Simulation summary

At the r2SCAN meta-GGA level, CoMgNi$_3$Sc [R3m, no. 160] shows a DOS within ~0.4 eV of E$_F$ of 0.637 states/eV per atom, a near-E$_F$ spin polarization of -30.76 %, a max. Γ phonon freq. (computed cell) of 338.5 1/cm, a highest spin moment of any atom of 1.668 μ_B and a formation energy referenced to the F$\bar{4}$3m phases of MgScNi$_4$ and MgScCo$_4$ of 18.21 meV/atom.
At the rMGGAC level, BaCaSi$_4$ [C222$_1$, no. 20] shows a DOS within ~0.4 eV of E$_F$ of 0.120 states/eV per atom.
According to HSE06 hybrid DFT, RhIn2 [I4/mcm] has a DOS within ~0.4 eV of E$_F$ of 0.409 states/eV per atom and a max. Γ phonon freq. (computed cell) of 231.1 1/cm.
At the TPSS level, CdInPd$_{10}$ [C2/m, no. 12] (remark: doubtful) shows a DOS within ~0.4 eV of E$_F$ of 0.934 states/eV per atom.
At the r2SCAN meta-GGA level, CaMgO$_6$ScW [Cm, no. 8] shows a DOS within ~0.4 eV of E$_F$ of 0.425 states/eV per atom, a max. Γ phonon freq. (computed cell) of 789.2 1/cm and a formation energy referenced to the C2/m phases of Ca$_2$ScWO$_6$ and Mg$_2$ScWO$_6$ of 16.83 meV/atom.
At the optB86b-vdW level, InPd$_{10}$Zn [C2/m, no. 12] shows a DOS within ~0.4 eV of E$_F$ of 1.065 states/eV per atom.
According to TM, La4Cu3Ge [Pmm2] has a DOS within ~0.4 eV of E$_F$ of 1.043 states/eV per atom.
At the v2-sregTM level, Au$_2$CrFePd$_8$ [Fmmm, no. 69] (remark: not the ground state) shows a DOS within ~0.4 eV of E$_F$ of 0.994 states/eV per atom, a near-E$_F$ spin polarization of 7.16 % and a highest spin moment of any atom of 3.315 μ_B.
According to r2SCAN+SOC, Ag$_{10}$InSn [C2/m, no. 12] (+3% (001) biaxial strain) has a DOS within ~0.4 eV of E$_F$ of 0.257 states/eV per atom.
At the r2SCAN meta-GGA level, CPb$_8$Si$_7$ [R3m, no. 160] shows a DOS within ~0.4 eV of E$_F$ of 0.183 states/eV per atom.
According to DFT-LDA, Au$_2$CuIn$_6$Pd$_3$ [R$\bar{3}$, no. 148] has a DOS within ~0.4 eV of E$_F$ of 0.418 states/eV per atom.
At the r2SCAN meta-GGA level, Hf$_5$Mg$_2$Zn$_2$Zr$_3$ [Imm2, no. 44] shows a DOS within ~0.4 eV of E$_F$ of 0.720 states/eV per atom, a polycrystalline shear modulus in the Voigt-Reuss-Hill approximation of 44.50 GPa, a VRH-averaged elastic modulus E of 114.1 GPa, a max. Γ phonon freq. (computed cell) of 244.9 1/cm, a formation energy referenced to the P4/mmm phases of MgZr$_4$Zn and MgHf$_4$Zn of 6.500 meV/atom and a ν$_{VRH}$ of 0.282.